Q: What does r2SCAN+rVV10 on rescaled rev-vdW-DF2 geometries give for subsurface interstitial O under the Si/Ti-terminated C54-TiSi2(131) surface (axes a < b < c, the most weakly bound atom of an adsorbed layer of 9.5 O atoms/nm² (7 per cell), with the others left on the surface, most stable site up to 2.15 Å deep) (remark: the same calculation in rev-vdW-DF2 missed its lab check on pure metals)?
A: The energy referenced to oxygen adsorbed on the surface is 0.21 eV.